{"compound": "GdCuO2", "space_group": "I41/amd", "method": "r2SCAN meta-GGA", "compression modulus [GPa]": 109}
{"compound": "Na4AgAu", "space_group": "I422", "method": "r2SCAN meta-GGA", "compression modulus [GPa]": 23}